Formula	System	Method	Remark	s-projected atomic spin population (PAW sphere) [electrons]	p component of the local spin magnetization in the PAW sphere [electrons]
amorphous InGaZnO4 of low density (5.24 g/cm³)	O atom (neighbours Ga at 1.81 Å (which has 3 O), Ga at 1.86 Å (4 O), Zn at 2.13 Å (4 O); 3.41 Å from the defect) at an O vacancy (charge +1; the missing O was bonded to 2 Ga and 1 Zn; nearest metals Ga at 1.8 Å, Ga at 1.8 Å, Zn at 2.1 Å, Zn at 2.9 Å and Zn at 3.6 Å)	LAK on r2SCAN geometries	a learned potential made the glass; the structure isn't a minimum in HSE06; this form is never the stable one in HSE06	0.004	0.063